DFT results

compound, symmetry, functional, mixing enthalpy with respect to R-3m Ra2AsI and R-3m Ba2AsI [meV atom⁻¹]
Ba4Ra2As3I3, No. 2, SOGGA, 2.797